Calculated properties

When the (0001) surface of NaAs4O6I (P6/mmm) is calculated with band alignment in G0W0 (on r2SCAN's bands), the IP (G0W0, most stable surface) is 7.21 eV and the G0W0 electron affinity is 2.59 eV.

When the (0001) surface of rosiaite-type PbSb2O6 is calculated with band alignment in G0W0 (on r2SCAN's bands), the IP (G0W0, most stable surface) is 6.71 eV and the G0W0 electron affinity is 2.76 eV.

When the (010) surface of MgTeO4 (Pnc2, No. 30) is calculated with band alignment in G0W0 (on r2SCAN's bands), the IP (G0W0, most stable surface) is 10.15 eV and the G0W0 electron affinity is 5.99 eV.

When the (100) surface of baddeleyite-type NbON (P21/c) is calculated with band alignment in G0W0 (on r2SCAN's bands), the IP (G0W0, most stable surface) is 7.75 eV and the G0W0 electron affinity is 5.29 eV.

When the (0001) surface of HfNI (R-3m) is calculated with band alignment in G0W0 (on r2SCAN's bands), the IP (G0W0, most stable surface) is 6.30 eV and the G0W0 electron affinity is 3.95 eV.

We ran band alignment in G0W0 (on r2SCAN's bands) on the (100) surface of SnBaI4 (C2/m, No. 12) and found that its IP (G0W0, most stable surface) is 7.26 eV and its G0W0 electron affinity is 3.70 eV.

We ran band alignment in G0W0 (on r2SCAN's bands) on the (100) surface of MgSiI4 (P2/c, No. 13) and found that its IP (G0W0, most stable surface) is 6.42 eV and its G0W0 electron affinity is 3.10 eV.

We ran band alignment in G0W0 (on r2SCAN's bands) on the (001) surface of CdPb2O2Cl2 (C2/m, No. 12) and found that its IP (G0W0, most stable surface) is 6.85 eV and its G0W0 electron affinity is 2.98 eV.

When the (100) surface of GaInZnS4 (I-4, No. 82) is calculated with band alignment in G0W0 (on r2SCAN's bands), the IP (G0W0, most stable surface) is 8.17 eV and the G0W0 electron affinity is 4.77 eV.

We ran band alignment in G0W0 (on r2SCAN's bands) on the (111) surface of LuBiO4 (P4/nbm) and found that its IP (G0W0, most stable surface) is 8.06 eV and its G0W0 electron affinity is 5.96 eV.

We ran band alignment in G0W0 (on r2SCAN's bands) on the (010) surface of SrCrO4 (P21/c) and found that its IP (G0W0, most stable surface) is 8.71 eV and its G0W0 electron affinity is 3.43 eV.

We ran band alignment in G0W0 (on r2SCAN's bands) on the (001) surface of TlOCl (Pmmn, No. 59) and found that its IP (G0W0, most stable surface) is 8.49 eV and its G0W0 electron affinity is 6.66 eV.

We ran band alignment in G0W0 (on r2SCAN's bands) on the (12-32) surface of Al2ZnSe3S (R-3m, No. 166) and found that its IP (G0W0, most stable surface) is 7.23 eV and its G0W0 electron affinity is 4.14 eV.

When the (0001) surface of HfP2S6 (R3, No. 146) is calculated with band alignment in G0W0 (on r2SCAN's bands), the IP (G0W0, most stable surface) is 7.55 eV and the G0W0 electron affinity is 4.36 eV.

When the (001) surface of ThNAt (P4/nmm) is calculated with band alignment in G0W0 (on r2SCAN's bands), the IP (G0W0, most stable surface) is 6.60 eV.

We ran band alignment in G0W0 (on r2SCAN's bands) on the (001) surface of TlSbO2 (I-4, No. 82) and found that its IP (G0W0, most stable surface) is 5.80 eV and its G0W0 electron affinity is 3.46 eV.

We ran band alignment in G0W0 (on r2SCAN's bands) on the (010) surface of GaZnON (Pmc21, No. 26) and found that its IP (G0W0, most stable surface) is 5.95 eV and its G0W0 electron affinity is 3.83 eV.